When Et2Zn on a clean W(110) surface (adsorbed without dissociation, 0.88/nm²) is calculated with rev-vdW-DF2 (remark: at best metastable, as a reacted form is lower in r2SCAN+rVV10), the shortest bond length between an Zn atom of the adsorbate and an W atom of the surface is 2.60 Å.